Within r2SCAN + transition-state theory with a kT/h prefactor, regular Zr-O bond near the a-ZrO2/a-SiO2 interface (2.1 Å into the amorphous ZrO2 from interface 1, total charge 0, reaction: Zr-O + H2 → Zr-H + H-O) (remark: one path at one site in one model; not checked against measurements) is found to have a log10 kf (kf in s⁻¹, ZPE-corrected) at 125 °C of -16.7, a log10 kf (kf in s⁻¹, ZPE-corrected) at 400 °C of -4.4, a log10 of the ZPE-corrected reverse rate constant in s⁻¹ at 125 °C of 10.2 and a log10 of the ZPE-corrected reverse rate constant in s⁻¹ at 400 °C of 11.5.
near-interface oxygen vacancy in a-HfO2/a-SiO2 (0.8 Å into the amorphous SiO2 from interface 1, total charge +1, reaction: H in the O vacancy → the vacancy + H on a nearby anion) was studied in r2SCAN + transition-state theory with a kT/h prefactor (remark: one path at one site in one model; not checked against measurements), where its log10 kf (kf in s⁻¹, ZPE-corrected) at 125 °C equals -0.5, its log10 kf (kf in s⁻¹, ZPE-corrected) at 400 °C equals 5.2, its log10 of the ZPE-corrected reverse rate constant in s⁻¹ at 125 °C equals -6.4 and its log10 of the ZPE-corrected reverse rate constant in s⁻¹ at 400 °C equals 1.7.
Within r2SCAN+rVV10 + transition-state theory with a kT/h prefactor, Ge dangling-bond defect of the Ge_2O≡Ge type near the interface of GeO2 on Ge(001) (0.9 Å into the Ge from interface 1, total charge 0, reaction: Ge-H + H′2 → Ge-H′ + HH′) (remark: one path at one site in one model; an end point may not be fully relaxed; more than one step, with one saddle converged; not checked against measurements) is found to have a log10 kf (kf in s⁻¹, ZPE-corrected) at 125 °C of -17.6 and a log10 kf (kf in s⁻¹, ZPE-corrected) at 400 °C of -4.9.
a threefold-coordinated Ge with a dangling bond, bonded to two Ge and one Si, near the interface of SiO2 on strain-relaxed Si0.25Ge0.75(001) (0.5 Å into the Si0.25Ge0.75 from interface 2, total charge 0, reaction: Ge• + H2 → Ge-H + H) was studied in RPBE + transition-state theory with a kT/h prefactor (remark: one path at one site in one model; the released atom ends up bonded, not free; more than one step, with one saddle converged; the same calculation in HSE06 missed its lab check), where its log10 kf (kf in s⁻¹, ZPE-corrected) at 125 °C equals -7.4 and its log10 kf (kf in s⁻¹, ZPE-corrected) at 400 °C equals 1.1.